Simulation summary

When Ge3Te4 (R-3m) is calculated with HSE06, the density of states within about 0.4 eV of the Fermi level is 0.438 states/eV per atom.
We ran r²SCAN+rVV10 on a neutral nickel monovacancy (V_Ni) (site 2 of 3) in Ca2MnNi4As3 (P-4m2) (calculated in a cell of 30 atoms) (remark: not the ground state) and found that its density of states within about 0.4 eV of the Fermi level is 0.574 states/eV per atom, its spin polarisation near the Fermi level is 2.44 %, its net spin moment of the cell is 12.19 μB and its largest spin moment on one atom is 3.887 μB.
When selenium at the carbon position (Se_C) (site 1 of 2) in TaNb2CN2 (P3m1) (site fraction 1/8) is calculated with PBEsol, the density of states within about 0.4 eV of the Fermi level is 0.321 states/eV per atom.
When a neutral Mo vacancy in TiMo2Ge6 (C222) (36-atom cell) is calculated with r²SCAN+SOC, the density of states within about 0.4 eV of the Fermi level is 0.385 states/eV per atom.
When MoIr2Co (Ama2) is calculated with r²SCAN+rVV10, the density of states within about 0.4 eV of the Fermi level is 0.780 states/eV per atom.
When bismuth at the molybdenum position (Bi_Mo) in W2TiMoS8 (P3m1) (site fraction 1/4) is calculated with GFN1-xTB (tight binding) (remark: doubtful: it relaxed to a cell whose proportions differ from the given one's by over 8%), the density of states within about 0.4 eV of the Fermi level is 0.363 states/eV per atom.
When indium at the zinc position (In_Zn) (next to 2 Cu, 4 Ir and 6 Zn) in Ir2CuZn5 (I4/mmm) (site fraction 1/20) is calculated with LDA, the density of states within about 0.4 eV of the Fermi level is 0.373 states/eV per atom.
We ran optPBE-vdW on a neutral zinc monovacancy (V_Zn) (8-fold site) in Sr3YZn4 (P4/mmm) (calculated in a cell of 32 atoms) and found that its density of states within about 0.4 eV of the Fermi level is 0.735 states/eV per atom.
When Ti8C2N3 (C2/m) is calculated with LDA, the density of states within about 0.4 eV of the Fermi level is 0.523 states/eV per atom.
When AlB2-type YB2 (P6/mmm) is calculated with LDA (VWN), the density of states within about 0.4 eV of the Fermi level is 0.353 states/eV per atom.
When Sr2AuZn3 (Fmmm) is calculated with HISS, the density of states within about 0.4 eV of the Fermi level is 0.510 states/eV per atom.
When Ge5Si2C9 (Pm) is calculated with GFN1-xTB (tight binding), the density of states within about 0.4 eV of the Fermi level is 0.219 states/eV per atom, the shear modulus (Hill average) is 52.06 GPa, the Young's modulus (Hill average) is 135.8 GPa and the Poisson's ratio (Hill average) is 0.304.
We ran vdW-DF2 on a neutral titanium monovacancy (v_Ti) (site 3 of 3) in Ti3VSi2Ge2 (Pmmm) (calculated in a cell of 32 atoms) and found that its density of states within about 0.4 eV of the Fermi level is 0.692 states/eV per atom.
We ran r2SCAN on LaZr7Si4 (Immm) (closely spaced dopants) and found that its density of states within about 0.4 eV of the Fermi level is 0.707 states/eV per atom and its interaction energy of the pair (negative for attraction) is -0.225 eV.
We ran r2SCAN on Mn6ZnGeN2 (P4/mmm) (remark: doubtful) and found that its density of states within about 0.4 eV of the Fermi level is 0.506 states/eV per atom, its spin polarisation near the Fermi level is -47.34 % and its largest spin moment on one atom is 3.361 μB.
When a neutral platinum monovacancy (V_Pt) in Mg8Pt2Bi3 (Cmmm) (calculated in a cell of 26 atoms) is calculated with r2SCAN, the density of states within about 0.4 eV of the Fermi level is 0.322 states/eV per atom.
When CaGdLi2Pb2 (C2/m) is calculated with HSE12s, the density of states within about 0.4 eV of the Fermi level is 0.337 states/eV per atom, the spin polarisation near the Fermi level is -6.61 % and the largest spin moment on one atom is 7.174 μB.
We ran HSE06 on neutral silicon on the platinum site (Si_Pt) (site 2 of 3) in Ca2ScPt4Si3 (C222) (calculated in a cell of 30 atoms) and found that its density of states within about 0.4 eV of the Fermi level is 0.411 states/eV per atom.
When mercury at the gallium position (Hg_Ga) in Fe2NiGa (I4/mmm) (site fraction 1/9) is calculated with r2SCAN, the density of states within about 0.4 eV of the Fermi level is 0.730 states/eV per atom, the spin polarisation near the Fermi level is -56.52 %, the net spin moment of the cell is 48.85 μB and the largest spin moment on one atom is 2.696 μB.
We ran HSE06 on neutral interstitial hydrogen (H_i) in La3Bi2Te (Immm) (calculated in a cell of 30 atoms) and found that its density of states within about 0.4 eV of the Fermi level is 0.300 states/eV per atom.
When NbSnPt2S8 (C2/m) is calculated with r²SCAN+rVV10, the density of states within about 0.4 eV of the Fermi level is 0.196 states/eV per atom.
When Zr substituting for Hf (site 2 of 2) in Hf2AsP (R3m) (1 in 26) is calculated with r²SCAN+SOC, the density of states within about 0.4 eV of the Fermi level is 0.179 states/eV per atom.
When Ti8AgAuGa6 (I4/mmm) is calculated with SCAN+rVV10, the density of states within about 0.4 eV of the Fermi level is 0.732 states/eV per atom and the energy of mixing from Ti4AuGa3 and Ti4AgGa3 in the P4/mmm structure is -7.195 meV/atom.
We ran PBEsol on Bi substituting for Ir in CaIrO3 (Cmcm) (1 in 6) and found that its density of states within about 0.4 eV of the Fermi level is 0.456 states/eV per atom.
When a neutral carbon monovacancy (V_C) (site 2 of 4) in SnSi6C4Ge3 (Cm) (calculated in a cell of 42 atoms) is calculated with PBEsol, the density of states within about 0.4 eV of the Fermi level is 0.196 states/eV per atom.
We ran PBEsol on hafnium at the yttrium position (Hf_Y) in YPtSi (Pnma) (site fraction 1/8) and found that its density of states within about 0.4 eV of the Fermi level is 0.401 states/eV per atom.
We ran r²SCAN+D3(BJ)-ATM on gallium at the aluminum position (Ga_Al) in Ba2ZnAl (R3m) (site fraction 1/7) and found that its density of states within about 0.4 eV of the Fermi level is 0.960 states/eV per atom.
When neutral interstitial hydrogen (H_i) in Ca2Rh3As (R-3m) (calculated in a cell of 24 atoms) is calculated with HISS, the density of states within about 0.4 eV of the Fermi level is 0.338 states/eV per atom.
We ran r2SCAN on vanadium at the manganese position in PbMn2O6 (P-31m) (site fraction 1/6) (remark: not the ground state) and found that its density of states within about 0.4 eV of the Fermi level is 0.137 states/eV per atom, its spin polarisation near the Fermi level is -29.66 %, its net spin moment of the cell is 14.41 μB and its largest spin moment on one atom is 2.742 μB.
When Ti4Zn (Fmmm) is calculated with BEEF-vdW, the density of states within about 0.4 eV of the Fermi level is 1.283 states/eV per atom.
When nitrogen at the carbon position (N_C) (site 6 of 8) in W3Si5C8 (Pm) (site fraction 1/16) is calculated with TM (remark: doubtful: the cells may differ in a second way, such as a distortion that only some of them made, so their differences needn't come from the stated change), the density of states within about 0.4 eV of the Fermi level is 0.297 states/eV per atom.
When a neutral barium monovacancy (V_Ba) in BaIrRhP2 (I-4m2) (calculated in a cell of 25 atoms) is calculated with r2SCAN, the density of states within about 0.4 eV of the Fermi level is 0.480 states/eV per atom.